Simulation summary

Within HISS, an O vacancy near the interface of SiO2 on Si0.5Ge0.5(001) strained to Si (4.2 Å into the amorphous SiO2 from interface 1, at a site bonded to 2 Si, Fermi level at the VBM of Si0.5Ge0.5, against O2 molecules) (remark: one site in one model; not checked against measurements) is found to have a formation energy (charge 0) of 5.80 eV. A gain peak (mostly the N-H stretch of weakly hydrogen-bonded NH bonded to three Al; the higher in wavenumber of 2 such) in the infrared difference spectrum (after less before, reacting groups only, field normal to the surface, 20 cm-1 line width) of the step O-H* + MoO2Cl2 → O-MoO2Cl* + HCl on (10-10) surface of AlN with one OH group bonded to each outermost aluminum and one hydrogen atom to each outermost nitrogen (0.9 nm² supercell) was studied in r2SCAN+rVV10 (remark: the product may have lower forms), where its harmonic wavenumber equals 3384 cm-1. Within r2SCAN, vacancy-compensated Ho-doped ZrO2 (monoclinic, P21/c) with 18.8% Ho on cation sites and 4.69% vacancies on O sites (zero external stress, random alloy modelled by one Zr26Ho6O61 SQS) (remark: not checked against measurements) is found to have a mean optical permittivity of 4.61. Within HSE06, C on Si's site next to Si on C's site in 4H-SiC (P63mc) (4H polytype, charge +1, spin 1/2, on the hexagonal site of C and the quasi-cubic site of Si, about Cs symmetry) is found to have a net spin on all the C atoms of 0.47 electrons and a net spin on all the Si atoms of 0.53 electrons. Within DD-PBE0 on HSE06 geometries, an indium substitutional on hafnium paired with a nitrogen substitutional on oxygen in m-HfO2 (charge -1, spin 1/2, on the O site with 3 Hf at a mean 2.08 Å, about C1 symmetry, nucleus: In with 1 N at 2.11 Å and 5 O at 2.11 to 2.26 Å, part of the defect, 2.11 Å from the atom with the most spin) (remark: this charge is never the stable one; the isotropic part lacks core polarization) is found to have an isotropic ¹¹⁵In hyperfine coupling a of -217 MHz and an axial ¹¹⁵In hyperfine coupling b (A∥ = a + 2b) of 3.99 MHz. Within TASK, V_O plus 2 N replacing 2 neighboring O, near the a-HfO2/a-SiO2 heterointerface (1.2 angstroms inside the HfO2 (amorphous) from interface 1) (remark: one site in one model; the same calculation in HSE06 missed its lab check) is found to have a transition level above valence band of amorphous HfO2 (-1/-2) of 3.80 eV. Within harmonic transition-state theory on RPBE//rev-vdW-DF2, CH3CH2I* dissociation to CH3CHI* and H* on the Ir(111) surface at a Cp precoverage of 1.9 nm⁻² (1.61 nm² surface supercell) (remark: the layer has a lower arrangement that the search missed; further bonds break past the saddle; the reactant is unbound in this method, so this means little) is found to have a log10 of the forward rate constant in s⁻¹ (200 °C) of -1.4, a log10 of the forward rate constant in s⁻¹ (300 °C) of 1.0 and a log10 of the forward rate constant in s⁻¹ (400 °C) of 2.6. Within LAK ΔSCF on r2SCAN geometries, a Zn atom (neighbours O at 1.93, 1.96 and 1.99 Å; H at 1.63 Å; nearest metal In at 3.12 Å; 1.63 Å from the defect) at an O vacancy holding two H (charge +2; as one H on metal and a hydroxyl; the missing O was bonded to 1 In, 1 Ga and 1 Zn; nearest metals Zn at 1.9 Å, Ga at 1.9 Å, In at 2.3 Å, Ga at 3.3 Å and In at 3.7 Å) in amorphous 3:2:1 indium-gallium-zinc oxide (remark: not checked against measurements; a learned potential made the glass; without the cell's charged background, about 0.2 eV higher per unit of positive charge) is found to have a core-level Zn 2p binding-energy shift (relative to its element's mean in the defect-free film) of 0.57 eV. Within r2SCAN, the recoil ejection of ZnCl from the surface of initially bare amorphous InGaZnO4, with O replaced by 2 Cl at 0.9 per nm² (ZnCl (bridging ligands included) kicked normal to and out of the surface, 2 Zn-O, 1 Zn-Cl and 1 Cl-Zn bonds to the surface, Zn lying 1.37 Å below the top atom, 1.16 nm² lateral cell, 0 K) (remark: a learned potential made the glass) is found to have a mean Bader charge of the Cl bonded to it (before the kick) of -0.61 e, a mean Bader charge of the O bonded to it (before the kick) of -1.27 e and a mean Bader charge of the Zn bonded to it (before the kick) of 1.26 e. A hafnium substitutional on gallium paired with the gallium vacancy in beta-Ga2O3 (Ga sites with 4 O ligands, mean bond length 1.84 Å, and 4 O ligands, mean bond length 1.84 Å, net spin moment 1 μB when the charge is -1 and 0 μB when it is -2, metastable geometry at charge -1) was studied in HSE06 (remark: it has rearranged away from the named sites; one charge is never the lowest (negative U); the carrier changes its orbital on the way; the host also self-traps holes; from an extrapolated curve; such barriers missed their lab check, and real ones can be far lower), where its classical capture barrier from the configuration-coordinate curves (hole capture at charge -2) equals 0.02 eV. Within binary-encounter-Bethe (BEB) theory on G0W0 levels//ωB97X-D3(BJ), gaseous InClI (name: chloroiodoindium) (remark: not checked against measurements) is found to have a total electron-impact ionization cross section at 10 eV of 0.155 Å², a total electron-impact ionization cross section at 12 eV of 1.27 Å², a total electron-impact ionization cross section at 15 eV of 3.73 Å², a total electron-impact ionization cross section at 20 eV of 6.98 Å², a total electron-impact ionization cross section at 30 eV of 10.7 Å² and a total electron-impact ionization cross section at 50 eV of 13.2 Å². An ordered monolayer of the sulfonic acid C10H5F17O3S (R-SO3H → RSO3* + ½ H2, R = 1H,1H,2H,2H-perfluorodecyl) on adsorbate-free Co(0001) surface (2.72 molecules per square nanometre, with 1 in the computational cell) was studied in BEEF-vdW on rev-vdW-DF2 geometries (remark: not checked against measurements; uncertain by about 0.2 μB), where its change in the ferromagnetic slab's spin moment on coating equals 0.1 μB per molecule. Within r2SCAN, Cd on Ge's site in rutile GeO2 (P42/mnm) (in its lowest form at each charge) (remark: not checked against measurements) is found to have a relaxation volume (charge -2, Fermi level at the valence band top) of 16.2 Å³, a relaxation volume (charge -2, Fermi level at the conduction band bottom) of -0.3 Å³, a slope of the formation energy with tensile biaxial strain in the (001) plane (charge -2, Fermi level at the valence band top) of -278 meV/% and a slope of the formation energy with tensile strain under uniaxial stress along [100] (charge -2, Fermi level at the valence band top) of -73 meV/%. The band of the torsion of OH bonded to Si (one mode per cell) at the reacting site before the step O-HfI3* + H2S → O-HfI2(SH)* + HI (earlier: HfI4 binds at O-H and loses I as HI) on (101) surface of α-cristobalite SiO2 with 4.9 Q³ silanols/nm² (1.6 nm² supercell) was studied in r2SCAN+rVV10 (remark: not checked against measurements), where its infrared intensity (per cell, field normal to the surface) equals 0.1 km/mol. Within r2SCAN+rVV10//rev-vdW-DF2, N2H4* → 2 NH2* on Cp-precovered Ru(10-15) (1.8 Cp/nm²) (1.69 nm² surface supercell) (remark: not checked against measurements) is found to have a reaction energy (each species adsorbed separately) of -2.52 eV. acid hydrolysis of the Si–O bond in the low-k organosilicate cluster model Si(CH3)F2-OSiH3 by aqueous H3O⁺ (3 extra explicit H2O, [etchant] = 1 M, associative pathway) was studied in ωB97M-V/SMD//B3LYP-D4 (remark: this method missed its lab check; probably too high, as the hydronium must stay beside the bond), where its gas-phase electronic part of the Gibbs energy barrier at 25 °C equals 64.9 kJ/mol, its continuum solvation part of the Gibbs energy barrier at 25 °C equals -33.2 kJ/mol, its zero-point part of the Gibbs energy barrier at 25 °C equals 5.1 kJ/mol, its thermal enthalpy part of the Gibbs energy barrier at 25 °C equals -5.5 kJ/mol and its entropic (-TΔS) part of the Gibbs energy barrier at 25 °C equals 66.0 kJ/mol.